Calculated properties

Compound  System  Functional  Remark  Uncorrected E_form of the added N (reference N2, 0 K) [eV]
wurtzite Al0.67Sc0.33N(0001) capacitor with short-circuited Pt(111) electrodes  8 cation planes thick, ordered alloy with zigzag chains of the rarer cation, fcc Pt strained to fit the film, abrupt single-domain model, polarized from bottom to top, with one added N atom in the bottom electrode, one per 55 Å², neutral cell  spin-polarized r2SCAN+rVV10 on geometries relaxed without spin  not checked against measurements  0.93